Simulation summary

[HSE06] AgCu2Br3 (I-4m2): calculated E_gap = 2.01 eV